| Formula | Symmetry | Method | Result |
|---|---|---|---|
| tetragonal Co5 Ga2 Mn1 | No. 139 | DFT-r2SCAN | mean Bader basin volume V_Bader of Mn 10.3 Å3; mean Bader basin volume V_Bader of Co 11.8 Å3; mean Bader basin volume V_Bader of Ga 11.9 Å3 |
| monoclinic K3 Pa2 Pu1 Se6 | No. 12 | r²SCAN+rVV10 | mean Bader basin volume V_Bader of K 21.1 Å3; mean Bader basin volume V_Bader of Pa 22.5 Å3; mean Bader basin volume V_Bader of Pu 22.7 Å3; mean Bader basin volume V_Bader of Se 36.7 Å3 |
| monoclinic Ga2 Te6 Zn3 | No. 5 | r²SCAN+rVV10 | mean Bader basin volume V_Bader of Zn 17.0 Å3; mean Bader basin volume V_Bader of Ga 18.1 Å3; mean Bader basin volume V_Bader of Te 39.3 Å3 |
| C4H2N3O4Rb | P21/c | r²SCAN+rVV10 | mean Bader basin volume V_Bader of Rb 26.0 Å3; mean Bader basin volume V_Bader of C 6.3 Å3; mean Bader basin volume V_Bader of O 16.1 Å3; mean Bader basin volume V_Bader of N 12.6 Å3; mean Bader basin volume V_Bader of H 1.6 Å3 |
| monoclinic C5 Mg1 Sc8 | No. 12 | DFT-r2SCAN | mean Bader basin volume V_Bader of Sc 12.0 Å3; mean Bader basin volume V_Bader of Mg 42.5 Å3; mean Bader basin volume V_Bader of C 19.4 Å3 |
| Sc12Co6Cu | Im-3 | DFT-r2SCAN | mean Bader basin volume V_Bader of Sc 13.9 Å3; mean Bader basin volume V_Bader of Co 23.5 Å3; mean Bader basin volume V_Bader of Cu 34.1 Å3 |
| tetragonal F4 Mn1 Sb1 | No. 141 | r²SCAN+U | mean Bader basin volume V_Bader of Mn 11.5 Å3; mean Bader basin volume V_Bader of Sb 18.4 Å3; mean Bader basin volume V_Bader of F 16.2 Å3 |
| Zr2ZnGe2 | C2/m | DFT-r2SCAN | mean Bader basin volume V_Bader of Zr 15.8 Å3; mean Bader basin volume V_Bader of Zn 15.1 Å3; mean Bader basin volume V_Bader of Ge 21.1 Å3 |
| orthorhombic Ga1 In3 Ir1 Sr1 | No. 51 | DFT-r2SCAN | mean Bader basin volume V_Bader of Sr 19.8 Å3; mean Bader basin volume V_Bader of Ir 25.0 Å3; mean Bader basin volume V_Bader of In 25.1 Å3; mean Bader basin volume V_Bader of Ga 16.9 Å3 |
| tetragonal H7 Yb1 Zr2 | No. 107 | DFT-r2SCAN | mean Bader basin volume V_Bader of Yb 14.0 Å3; mean Bader basin volume V_Bader of Zr 13.9 Å3; mean Bader basin volume V_Bader of H 6.7 Å3 |
| trigonal Ag1 K3 O9 Pu2 | No. 164 | r²SCAN+U | mean Bader basin volume V_Bader of K 18.2 Å3; mean Bader basin volume V_Bader of Ag 15.9 Å3; mean Bader basin volume V_Bader of Pu 13.2 Å3; mean Bader basin volume V_Bader of O 14.5 Å3 |
| cubic Au4 Sn3 | No. 220 | DFT-r2SCAN | mean Bader basin volume V_Bader of Au 23.1 Å3; mean Bader basin volume V_Bader of Sn 19.2 Å3 |
| rhombohedral In2 Pt7 Sr3 | No. 166 | DFT-r2SCAN | mean Bader basin volume V_Bader of Sr 17.7 Å3; mean Bader basin volume V_Bader of Pt 22.7 Å3; mean Bader basin volume V_Bader of In 16.7 Å3 |
| orthorhombic Co1 Y1 Zn4 | No. 51 | DFT-r2SCAN | mean Bader basin volume V_Bader of Y 16.1 Å3; mean Bader basin volume V_Bader of Co 14.8 Å3; mean Bader basin volume V_Bader of Zn 16.6 Å3 |
| rhombohedral Al4 C5 Zr2 | No. 166 | DFT-r2SCAN | mean Bader basin volume V_Bader of Zr 11.4 Å3; mean Bader basin volume V_Bader of Al 4.4 Å3; mean Bader basin volume V_Bader of C 18.4 Å3 |
| monoclinic Rh1 Se6 Ta2 | No. 12 | r²SCAN+rVV10 | mean Bader basin volume V_Bader of Rh 15.1 Å3; mean Bader basin volume V_Bader of Ta 13.2 Å3; mean Bader basin volume V_Bader of Se 26.6 Å3 |
| tetragonal Mg2 Mo1 Pt9 | No. 123 | DFT-r2SCAN | mean Bader basin volume V_Bader of Mg 5.0 Å3; mean Bader basin volume V_Bader of Mo 12.0 Å3; mean Bader basin volume V_Bader of Pt 17.8 Å3 |
| orthorhombic Cr5 Ir1 V6 | No. 71 | DFT-r2SCAN | mean Bader basin volume V_Bader of V 10.9 Å3; mean Bader basin volume V_Bader of Cr 13.5 Å3; mean Bader basin volume V_Bader of Ir 21.7 Å3 |
| orthorhombic Au14 Pd1 Sn1 | No. 38 | DFT-r2SCAN | mean Bader basin volume V_Bader of Pd 16.2 Å3; mean Bader basin volume V_Bader of Au 17.8 Å3; mean Bader basin volume V_Bader of Sn 16.3 Å3 |
| monoclinic Cu1 Ga1 Y1 | No. 12 | DFT-r2SCAN | mean Bader basin volume V_Bader of Y 15.9 Å3; mean Bader basin volume V_Bader of Cu 19.2 Å3; mean Bader basin volume V_Bader of Ga 21.4 Å3 |
| orthorhombic Al1 Ge1 Sr1 Zn2 | No. 44 | DFT-r2SCAN | mean Bader basin volume V_Bader of Sr 18.7 Å3; mean Bader basin volume V_Bader of Zn 19.7 Å3; mean Bader basin volume V_Bader of Al 13.4 Å3; mean Bader basin volume V_Bader of Ge 28.8 Å3 |
| ZnIn2SnSb4 | I-42m | r²SCAN+rVV10 | mean Bader basin volume V_Bader of Zn 19.1 Å3; mean Bader basin volume V_Bader of In 27.3 Å3; mean Bader basin volume V_Bader of Sn 30.6 Å3; mean Bader basin volume V_Bader of Sb 39.6 Å3 |
| orthorhombic Ir3 Sn5 Sr2 | No. 72 | DFT-r2SCAN | mean Bader basin volume V_Bader of Sr 18.7 Å3; mean Bader basin volume V_Bader of Ir 26.5 Å3; mean Bader basin volume V_Bader of Sn 22.8 Å3 |
| monoclinic Ga2 Mg1 Rh1 | No. 14 | DFT-r2SCAN | mean Bader basin volume V_Bader of Mg 6.2 Å3; mean Bader basin volume V_Bader of Rh 23.8 Å3; mean Bader basin volume V_Bader of Ga 17.5 Å3 |